Calculated properties

TASK predicts that a near-interface oxygen vacancy in the a-Al2O3/ZnO(11-20) stack (2.3 Å into the amorphous Al2O3 from interface 2, at a site bonded to 3 Al) (remark: one site in one model; shallow levels aren't counted; a nearby site is lower; a lower state of another sort isn't counted; a lower structure may be missing) has a stable charge state q at EF = EV (ZnO) of 2 e and a most stable defect charge when the Fermi energy is at the bottom of the ZnO conduction band of 0.00 e.